Computed values

Formula & Case & Theory & Total intrinsic atomic orbital charge on the outer waters [e] \\
\hline
[Hf(C$_{7}$H$_{4}$O$_{3}$)(OH)$_{4}$]2- (solvent: water) & octahedral, singlet, ligand bound by 1 carboxyl O and 1 phenolic O; ligand, in any protonation state: salicylate & ωB97M-V/SMD//B3LYP-D4 with 12 explicit outer waters & -0.63 \\